Computed values

| Formula | Space group | System | Theory | Result |
|---|---|---|---|---|
| orthorhombic MnCr2B4 | Immm | - | DFT-r2SCAN | density of states within about 0.4 eV of the Fermi level 0.532 states/eV per atom; spin polarisation near the Fermi level 16.73 %; largest spin moment on one atom 2.310 μB |
| trigonal InAuNiSn | P3m1 | neutral point defect V_Ni (next to 2 Au and 6 Sn), 36-atom simulation cell | GAM | density of states within about 0.4 eV of the Fermi level 0.497 states/eV per atom |
| Zr3Ti3CoSe2 | P31m | neutral Co-on-Zr antisite, 27-atom cell | SG4 | density of states within about 0.4 eV of the Fermi level 0.885 states/eV per atom |
| CaAg2IrF8 | P2/m | neutral H interstitial, 36-atom cell | DFT-HSE06 | density of states within about 0.4 eV of the Fermi level 0.016 states/eV per atom; net spin moment of the cell 4 μB; largest spin moment on one atom 0.623 μB |
| tetragonal La3YIn4 | P4/mmm | point defect Cd_In (8-fold site), 1-in-16 replacement | DFT-PBEsol | density of states within about 0.4 eV of the Fermi level 0.740 states/eV per atom |
| tetragonal Nb2VAu2 | I4/mmm | point defect Mn_V, 1-in-5 replacement | DFT-HSE06 | density of states within about 0.4 eV of the Fermi level 0.486 states/eV per atom |
| Pt2CuAl | P4/mmm | neutral Al-on-Pt antisite, 32-atom cell | BEEF-vdW | density of states within about 0.4 eV of the Fermi level 0.259 states/eV per atom |
| orthorhombic Sc3CoAl5 | Amm2 | - | MS-B86bl | density of states within about 0.4 eV of the Fermi level 0.499 states/eV per atom |
| monoclinic Cu11Sb3 | Pm | neutral point defect V_Cu (site 2 of 11), 28-atom simulation cell | DFT (LDA) | density of states within about 0.4 eV of the Fermi level 0.270 states/eV per atom |
| rhombohedral LaTi2Zn9 | R-3m | point defect Zr_Ti, 12.5% Zr-doped | DFT-PBEsol | density of states within about 0.4 eV of the Fermi level 0.597 states/eV per atom; spin polarisation near the Fermi level -9.76 %; net spin moment of the cell 8.562 μB; largest spin moment on one atom 0.885 μB |
| trigonal TaNb3VN5 | P3m1 | neutral point defect v_N (site 4 of 5), 40-atom simulation cell | DFT-r2SCAN | density of states within about 0.4 eV of the Fermi level 0.190 states/eV per atom |
| cubic Ti2MoPd | Fm-3m | neutral point defect Pd_Ti, 32-atom simulation cell | mBEEF | density of states within about 0.4 eV of the Fermi level 0.639 states/eV per atom |
| monoclinic Sc2Ta3C4 | C2/m | - | DFT-HSE06 | density of states within about 0.4 eV of the Fermi level 0.242 states/eV per atom |
| trigonal Ta3MoSi2C6 | P3m1 | - | r2SCAN+SOC | density of states within about 0.4 eV of the Fermi level 0.365 states/eV per atom |
| monoclinic Ta3Nb8 | C2/m | point defect Hf_Ta (site 1 of 2), 11.1% Hf-doped | WC | density of states within about 0.4 eV of the Fermi level 1.404 states/eV per atom |
| rhombohedral Rh2Cu2Zn3 | R-3m | point defect Ru_Rh, 25% Ru-doped | LDA (VWN) | density of states within about 0.4 eV of the Fermi level 0.618 states/eV per atom |